Computed values

r2SCAN+rVV10 run on SrIn2Se4 [Fddd] finished: bulk modulus B0 = 36 GPa
r2SCAN+rVV10 run on ordered Hg0.5Cd0.5Te [P-4m2], neutral tellurium-site vacancy (V_{Te}) finished: change in net spin moment caused by a single vacancy = 0.00 μB
r2SCAN meta-GGA run on Fe2NiB [I-4] finished: G-modulus = 96 GPa, E-modulus = 251 GPa
r2SCANh run on Zn26GeS27 [F-43m] finished: ΔEf = -0.97 eV/atom
r2SCAN meta-GGA run on RbRu2S2 [I4/mmm] finished: net magnetic moment μ = 0.00 Bohr magnetons per atom
HSE06 hybrid DFT run on HSiAsO3 [Pnma] finished: calculated energy gap = 6.09 eV
r2SCAN meta-GGA run on Nb2BeSi [Amm2] finished: calculated energy gap = 0.00 eV
r2SCAN meta-GGA run on MgZn4S5 [P3m1] finished: conduction-band density of states effective mass = 0.21 m_e, DOS effective mass md* for holes = 1.84 m_e, minimum CB to CB+1 separation ΔE_min around the CBM = 0.16 eV, minimum directional electron effective mass = 0.22 m_e, maximum directional electron effective mass = 0.23 m_e, energy separation between the CBM and the opposite-spin conduction band edge = 0.00 eV
r2SCAN meta-GGA run on MgPdZn2 [I4/mmm], neutral zinc-site vacancy (V_{Zn}) finished: change in net spin moment caused by a single vacancy = 0.00 μB
r2SCAN meta-GGA run on HfTi3N [C2/m] finished: ΔEf = -0.76 eV/atom
HSE06 hybrid DFT run on Ag2O3 [Fdd2] finished: net magnetic moment μ = 0.00 Bohr magnetons per atom
r2SCAN+U run on SrV3O8 [C2/m], (11-2) surface finished: adsorption energy E_ads of H2O on a surface metal or metalloid cation = -1.06 eV, adsorption energy E_ads of NH3 on a surface metal or metalloid cation = -1.00 eV, relative energy of adsorption ΔEad(H2O) − ΔEad(NH3) at a surface metal or metalloid ion = -0.06 eV
HSE06 hybrid DFT run on Te2SO7 [Pmn21] finished: calculated energy gap = 4.98 eV
r2SCAN+rVV10 run on TaWMo [Fmm2] finished: crystallographic density Dx = 15.67 g/cc, decomposition energy (negative if stable) = 82 meV per atom, cohesive energy (E_coh) = 7.66 eV/atom, DOS at EF = 0.45 per eV per atom
r2SCAN meta-GGA run on Cu2HgGeTeS3 [Cm], (010) surface (remark: on (010), next to Cu, Hg and S) finished: dissociative chemisorption energy of H2 with fragments on neighbouring sites at the r²SCAN level = 0.18 eV
HSE06 hybrid DFT run on spinel Y2CdSe4 [Fd-3m] finished: calculated Eg^dir = 1.49 eV, calculated band gap with SOC = 1.34 eV, crystallographic density Dx = 4.98 g/cc, decomposition energy (negative if stable) = 5 meV per atom
r2SCAN meta-GGA run on Pt2In3 [P-3m1] finished: ΔEf = -0.60 eV/atom
derived from HSE06, and from the study of doping limits (r2SCAN+rVV10, against HSE06's band edges) run on chalcopyrite ZnSnAs2 finished: energy difference between the n-type and p-type doping limits = 1.33 eV
r2SCAN+U run on Pb2V3O9 [Cc], (111) surface finished: surface energy = 0.57 J m⁻²
r2SCAN meta-GGA run on Nd5Te6 [C2/m] finished: bulk modulus B0 = 47 GPa
DD-RSH-CAM run on zinc-blende CdTe [F-43m] finished: calculated band gap energy Eg from DD-RSH-CAM = 1.97 eV [measured: band gap = 1.56 eV (bulk)]
r2SCAN meta-GGA run on Nb3Mo [P4/mmm], (110) surface finished: surface energy = 2.43 J m⁻²
RPBE run on AgSn2As3 [Cc], (010) surface (remark: relaxed again to a volume 9% larger than its try's) finished: ΔE_H (RPBE) = -0.13 eV, ΔE_ads(OH) at the RPBE level = 0.05 eV, RPBE ΔΔE_ads (H − OH) = -0.18 eV
GW (G₀W₀@HSE06) run on Cd2SnGeAs4 [I-4], start: HSE06 finished: calculated energy gap = 0.46 eV
r2SCAN+U run on brannerite-type MnV2O6 finished: bulk modulus B0 = 81 GPa
r2SCANh run on Pb15Tm8SnSb8O48 [P1] finished: ΔEf = -2.09 eV/atom
r2SCAN meta-GGA run on Pd3As [I-4] finished: G-modulus = 24 GPa, E-modulus = 69 GPa
r2SCAN meta-GGA run on CsIn5S8 [C2/m] finished: ΔEf = -0.90 eV/atom
r2SCAN meta-GGA run on Y2Zn3 [Cmcm], (010) surface finished: meta-GGA (r2SCAN) adsorption energy for *H = -0.75 eV
HSE06 hybrid DFT run on ordered HgSe0.25S0.75 [Pmn21] finished: calculated energy gap = 0.30 eV
r2SCAN meta-GGA run on Ti5Ge4 [Pnma], (121) surface finished: vacuum work function = 4.35 eV
r2SCAN meta-GGA run on Pt4Zn3Al [I4/mmm] finished: crystallographic density Dx = 14.69 g/cc, decomposition energy (negative if stable) = 2 meV per atom, cohesive energy (E_coh) = 4.60 eV/atom, DOS at EF = 0.19 per eV per atom